When pyrochlore Lu2Sn2O7 (at 300 K) is calculated with r2SCAN, the median heat-carrier MFP is 21 nm, the median group velocity vg of the heat carriers is 3.0 km s⁻¹ and the κ-weighted median phonon relaxation time is 4.9 ps. We ran r2SCAN+U on Rb2CoF6 (Fm-3m, cubic) (at 300 K) and found that its median heat-carrier MFP is 8.4 nm, its median group velocity vg of the heat carriers is 1.6 km s⁻¹ and its κ-weighted median phonon relaxation time is 4.8 ps. We ran r2SCAN+rVV10 on Cd2Sn2SbAs3 (C2, monoclinic) (at 300 K) and found that its median heat-carrier MFP is 190 nm, its median group velocity vg of the heat carriers is 2.0 km s⁻¹ and its κ-weighted median phonon relaxation time is 78 ps. We ran r2SCAN+rVV10 on NbOI3 (C2, monoclinic) (at 300 K) and found that its median heat-carrier MFP is 9.7 nm, its median group velocity vg of the heat carriers is 2.4 km s⁻¹ and its κ-weighted median phonon relaxation time is 5.3 ps.